Y3FeGa3Sn2 (P-62m) by r2SCAN -> C$_{11}$ 108 GPa, C$_{12}$ 51.9 GPa, C$_{13}$ 48.7 GPa, C$_{33}$ 151 GPa, C$_{44}$ 64.7 GPa
PdAgAu intermetallic (C2, No. 5) by r2SCAN -> C$_{46}$ -16.4 GPa
potassium silver sulfide KAg$_{3}$S$_{2}$ (Fd$\bar{3}$m, No. 227) by r2SCAN (remark: elastically unstable) -> C$_{11}$ 45.6 GPa, C$_{12}$ 13.2 GPa, C$_{44}$ -2.4 GPa
MgF2 (Pbcn) by r2SCAN -> C$_{11}$ 137 GPa, C$_{12}$ 82.5 GPa, C$_{13}$ 74.7 GPa, C$_{22}$ 166 GPa, C$_{23}$ 59.3 GPa, C$_{33}$ 180 GPa